First-principles data

Q: What does r2SCAN+rVV10 give for a 3-layer stack of InSe in AbbA CaaC AbbA stacking (stacking listed bottom to top, anions in uppercase, under an out-of-plane electric field D/ε0, positive pointing up, fixed atomic positions, step = top minus bottom vacuum potential, excluding the drop of the applied field itself) (remark: not checked against measurements)?
A: The electrostatic potential step at -2 V/nm is -4323.7 mV, the electrostatic potential step at -1 V/nm is -2161.4 mV, the electrostatic potential step at -0.4 V/nm is -864.5 mV, the electrostatic potential step at 0 V/nm is 0.0 mV, the electrostatic potential step at 0.4 V/nm is 864.5 mV and the electrostatic potential step at 1 V/nm is 2161.5 mV.

Q: What does r2SCAN + T-matrix and Boltzmann transport give for a substitutional Sc impurity at the Al site in corundum (aluminum oxide) (neutral defects, 1 × 10²⁰ cm⁻³, directionally averaged) (remark: this method missed its lab check)?
A: The lattice thermal conductivity at 200 K is 61.8 W/(m K), the lattice thermal conductivity at 400 K is 24.6 W/(m K) and the lattice thermal conductivity at 600 K is 16.1 W/(m K).